| Formula | Space group | Case | Method | Remark | Result |
|---|---|---|---|---|---|
| bare Ru(0001) | - | band of the C-C stretch of CH3 bonded to C (2 modes per cell) at the reacting site after the step ZnEt2 → ZnEt* + Et*, 1.0 nm² cell | GGA-PBEsol | not checked against measurements; the product may have lower forms | out-of-plane IR intensity per cell 1.9 km/mol |
| MoC | P-6m2 | vacancy-mediated migration of Ir, substitutional on the Mo site, paired with V_Mo | optB86b-vdW on r2SCAN geometries | not checked against measurements; activation energies built on it missed their lab check | diffusion barrier along [001] 3.56 eV; Em (3D), upper bound 3.88 eV; E_saddle,max (solute hops) − E_min (solute–vacancy pair) 1.87 eV |
| MgO | Fm-3m | Sc on Mg's site next to a vacancy of Mg, charge 0, spin 1/2, about Cs symmetry, nucleus: O with 6 Mg at 2.08 to 2.15 Å, 2.94 Å from the atom with the most spin | HSE | HSE06, which gave the structure, may spread the hole too far | oxygen-17 hyperfine interaction tensor eigenvalue closest to zero 2.62 MHz; oxygen-17 hyperfine interaction tensor eigenvalue with the middle absolute value 2.64 MHz; ¹⁷O principal hyperfine coupling constant (largest in magnitude) -10.4 MHz; core-polarisation term of the isotropic ¹⁷O HFCC 3.45 MHz |
| wurtzite ZnO | P63mc | O-site Se (SeO), net spin moment: 1 μB for charge +1, 0 μB for charge 0 | DD-r2SCAN | - | (+1/0) CTL above the VBM 0.69 eV; (+1/0) CTL below the CBM 2.66 eV |